Computed values

[r²SCAN molecular dynamics] dimerized Si(100) (2×1) with a single F chemisorbed on every dimer atom, one impact of a neutral 50 eV Ar atom, vertical incidence, aimed 0.1 Å from the highest Si, line passing 0.59 Å from an F at z = +1.5 Å and 0.10 Å from an Si at z = 0 (z up from the top), slab 0 K, at the projectile's peak force (remark: one trajectory, not a mean): projectile force F_proj = 40.7 eV/Å, instantaneous distance of the projectile from the nearest fluorine atom = 1.38 Å, projectile depth below the topmost host atom (negative if above) = -2.37 Å, projectile KE = 25.59 eV
[DFT-LDA] layered hexagonal (held flat) GaN with Mg on 37.5% of the cation sites and W on 12.5% of the cation sites, stress-free, one quasi-random Ga24Mg18W6N48 cell (remark: not checked against measurements; an electronic state is unsure): a-axis length = 3.416 Å, lattice parameter c = 4.473 Å
[rev-vdW-DF2] the transition state for diffusion of O into the Ni-terminated δ-Ni2Si(100) surface, axes b < a < c, 1.9 O atoms/nm², between its most stable site on the surface and that up to 2.15 Å deep: vertical offset of O above the highest atoms of the clean substrate = -1.89 Å, r(O–nearest Si) = 1.79 Å, r(O–nearest Ni) = 1.96 Å, Bader charge of the oxygen atom = -1.30 e
[HSE06 on r²SCAN geometries] an extra Rh atom in amorphous silicon oxycarbide with 9% C and no H, charge 0, mean over cells' lowest sites (remark: not checked against measurements; the glass is a bond-switching model): solution energy relative to an isolated Rh atom = -2.01 eV
[harmonic transition-state theory on r²SCAN+rVV10//rev-vdW-DF2] the reaction SiCl4* → SiCl3* + Cl* on Ni/Si-terminated NiSi(111) precovered with 1.9 acac per nm², 1.54 nm² cell, acac: acetylacetonate (remark: the same calculation in rev-vdW-DF2 missed its lab check on clean surfaces' barriers; the barrier may be too low, as DFT didn't follow the whole path; may be too fast, as any rise to the separated fragments isn't counted): log10 of the rate constant of the forward reaction in s⁻¹ at 200 °C = 3.6, log10 of the rate constant of the forward reaction in s⁻¹ at 300 °C = 5.4, log10 of the rate constant of the forward reaction in s⁻¹ at 400 °C = 6.6, decadic logarithm of the reactive sticking coefficient at 300 °C in the absence of blocking by the layer = -6.1
[DFT (PBEsol)] (101) surface of α-cristobalite SiO2 with 4.9 Q³ silanols/nm², band of the antisymmetric N-C stretch of CH3 bonded to N (mixed with the rock of CH3 bonded to N; the 3rd highest in wavenumber of 3 such; one mode per cell) at the reacting site after the step Hf-O-H* + SiH(NMe2)3 → Hf-O-SiH(NMe2)2* + HNMe2 (earlier: HfCl4 binds at O-H and loses Cl as HCl, then H2O replaces the grafted group's Cl with OH, releasing HCl (three times)), cell covering 1.6 square nanometres (remark: the product may have lower forms): bond length averaged over the stretching bonds = 1.469 Å
[PBEsol on r²SCAN+rVV10 geometries] polar Pca2_1 HfO2(111) slab between the (0001) faces of two ruthenium electrodes shorted together, 6 cation planes thick, hcp Ru strained to fit the film, abrupt single-domain model, polarization counted from cubic fluorite, with 1/2 O added and 1/2 H added for each outermost cation at its top interface (remark: not checked against measurements; such voltages were far off in lab checks, mostly with the wrong sign): built-in potential Vbi (n-type Schottky barrier at the top electrode minus that at the bottom, at D = 0) = 0.18 V
[r²SCAN+rVV10] wurtzite Al0.67Sc0.33N(0001) capacitor with short-circuited Pt(111) electrodes, 8-cation-plane film, zigzag-chain ordered alloy, fcc Pt electrodes strained in-plane to match the film, sharp interfaces, single domain, terminal cation layer at the top interface fully substituted by Sc, P directed away from the top interface (remark: not checked against measurements): P⊥ (E = 0, mid-film structure, vs. layered hexagonal) = 104.3 μC/cm², mid-film electric displacement = 103.8 μC/cm², mid-film ε⊥ (vs. bulk clamped to the film's in-plane lattice) = 0.0 %, mean cation–anion relative polar displacement along the plane normal in the bulk = 0.50 Å